DFT results

formula & symmetry & system & theory & remark & γ$_{surf}$ [J/m2] \\
\hline
Gd2Zr2O7 & Fd-3m & (111) surface & r²SCAN & - & 1.06 \\
CuLi$_{2}$AsS$_{4}$ & I$\bar{4}$ & (101)-oriented surface & r²SCAN & may be polar & 0.56 \\
AcCo2Si2 & P21/c & (013) surface, no spin & r²SCAN & - & 1.60 \\
pyrochlore-type lanthanum zirconate & - & (331)-oriented surface & r2SCAN+rVV10 & - & 1.43 \\
HfPd4PtAu4 & Cmmm & (010) surface & r²SCAN & - & 0.94 \\
Co$_{5}$Si & P$\bar{3}$m1 & (10$\bar{1}$0)-oriented surface & r²SCAN & - & 2.54 \\
Sn5O6 & P21/c & (210) surface & r²SCAN & - & 0.45 \\
TaMo5Te8 & P31 & (10-11) surface & r²SCAN & - & 0.28 \\
CoTiGe & F$\bar{4}$3m & (100)-oriented surface & r²SCAN & - & 1.80 \\
Sn$_{3}$Mg$_{5}$P$_{6}$Te$_{2}$ & I$\bar{4}$3m & (100)-oriented surface & r2SCAN+rVV10 & - & 0.92 \\
Pt$_{17}$Ge$_{9}$ & Amm2 & (120)-oriented surface & r²SCAN & - & 1.29 \\
Sc7Ta8N16 & R-3m & (0001) surface & r²SCAN & - & 0.89 \\
ZrHf$_{2}$YN$_{4}$ & R$\bar{3}$m & (01$\bar{1}$5)-oriented surface & r²SCAN & - & 1.86 \\
WTa$_{35}$N$_{18}$ & Cm & (11$\bar{2}$)-oriented surface & r²SCAN & - & 3.10 \\
ScNdSrGeO$_{6}$ & Pc & (012)-oriented surface & r²SCAN & - & 1.44 \\
Rh3In5GaTe & Fmm2 & (100) surface & r²SCAN & - & 0.91 \\
V2O5 & C2/m & (001) surface & r²SCAN & - & 0.13 \\
layered lithium chromium oxide & - & (10$\bar{1}$7)-oriented surface & r²SCAN & - & 1.31 \\
hexagonal lanthanum oxide & - & (01$\bar{1}$1)-oriented surface & r2SCAN+rVV10 & - & 0.93 \\
chalcopyrite copper gallium telluride & I$\bar{4}$2d & (101)-oriented surface & r2SCAN+rVV10 & - & 0.57 \\
Pt$_{4}$BaLi$_{8}$ & I4/mmm & (110)-oriented surface & r²SCAN & - & 0.66 \\
PtZn$_{2}$O$_{4}$ & Cm & (20$\bar{1}$)-oriented surface & r2SCAN+rVV10 & may be polar & 1.60 \\
VPaO$_{5}$ & Pba2 & (100)-oriented surface & r²SCAN & - & 0.76 \\
NaBTeO$_{5}$ & Pna2$_{1}$ & (010)-oriented surface & r²SCAN & may be polar & 1.17 \\